Computed values

Calculations on the reaction MoCp2H2 → C10H11Mo* + H* (by C-H scission; MoCp2H2 = bis(cyclopentadienyl)dihydridomolybdenum) at a full inhibitor layer of acetic acid (bound by AcOH → C2H3O2* + ½ H2; 7.4 per nm²), less one molecule per cell, on W(110) (clean surface) (at a gas pressure of 10 Pa, in a 1.48 nm² simulation cell) with transition-state theory on r2SCAN+rVV10 (remark: not checked against measurements; a higher saddle may lie on the way; a product has no bond to the surface, and might desorb; with estimated vibrations) yield a decadic logarithm of the reverse reaction rate constant, k in s⁻¹, at 250 °C of -3.5.